compound, symmetry, system, expt., theory, remark, formation energy [eV/atom]
Sn4AuP2, "C2/m, #12", -, -, SG4, -, -0.08
Pt2NbLi, "P4/mmm, #123", -, -, TM, -, -0.57
ZrTaCa2O6, "R3, #146", -, -, HSE06 hybrid DFT, doubtful: it includes the strain energy of another functional's geometry, -3.11
Al2Mo2Ti, "P4/mbm, #127", -, -, MS-B86bl, -, -0.21
Sr2Cs2AsSb, "P4mm, #99", -, -, SCAN+rVV10, doubtful: it includes the strain energy of another functional's geometry, -0.94
Ni6MnCr, "P4/mmm, #123", -, -, PET-OMat-S (machine-learned potential), -, -0.07
Ga4MgSr, "P-6m2, #187", -, -, r2SCAN meta-GGA, -, -0.38
CoFe7, "Pmmm, #47", -, -, DFT (PBEsol), -, 0.00
SbAgSe2, "R-3m, #166", -, "SbAgSe2 (Fm-3m): formation enthalpy -91 kJ/mol (298 K, EMF)", SevenNet-0 (machine-learned potential), -, -0.20
NiPt2Fe, "P2/m, #10", -, -, AM05, doubtful: it includes the strain energy of another functional's geometry, -0.10
Bi4Cu3La3, "I-43d, #220", -, -, AM05, doubtful: it includes the strain energy of another functional's geometry, -0.67
In2BAl2N5, "I-4m2, #119", -, -, PET-OMAD-S (machine-learned potential), -, -0.55
Ba3In2P4, C2/c, -, -, DFT (PBEsol), -, -0.83
ordered Fe3Sn0.5Ge0.5, "P4/mmm, #123", -, -, MACE-MPA-0 (machine-learned potential), -, 0.02
LaBrClI, P-1, -, -, r2SCAN meta-GGA, -, -2.39
Nb5WMo4, P4/mmm, -, -, PET-OMat-S (machine-learned potential), -, -0.08
InCdZnNaS4, "P1, #1", ordered P1 structure with 60% unlike-atom pairs, -, HSE06 hybrid DFT, doubtful: this method may have relaxed the cell to another structure than the given one, -0.84
Ca3Ta2O3Te4, P63, -, -, OFR2, -, -1.77
AlLu3O, "Pm-3m, #221", -, -, DFT (PBEsol), -, -1.35
Al2Ir3Mo, "P4/mmm, #123", -, -, RPA@r2SCAN, -, -0.76
Cr3V3Ge2, "Pmm2, #25", -, -, SOGGA, doubtful: it includes the strain energy of another functional's geometry, -0.37
Cu2AgIr, "P2/m, #10", -, -, DFT (PBEsol), -, 0.24
PbGeO4, "Cmmm, #65", -, -, r2SCAN meta-GGA, -, -1.31
ZnNaP, "P-6m2, #187", -, -, optB88-vdW, -, -0.49